r2SCAN meta-GGA run on bixbyite In2O3 in Ia-3, K on In's site, on the 8a site with 6 O neighbours at a mean 2.18 Å (remark: the spin is unsure; this charge state isn't settled) finished: K local moment for q = 0 (PAW sphere) = 0.00 μB